Calculated properties

Formula, Case, Theory, top of the slab's occupied states referenced to vacuum before the step [eV], Lowest unoccupied orbital energy of the unreacted slab on the vacuum scale [eV], "Δμ_⊥ per cell (TS minus unreacted surface, positive toward vacuum) [e Å]"
"SiO2(101) (α-cristobalite, 4.9 single silanols/nm²)", "reaction O-H* + Ge2H6 → O-GeH3* + GeH4 (first ligand exchange; GeH3 = germyl), 1.63 nm² cell", r²SCAN+rVV10, -8.31, -1.60, -0.05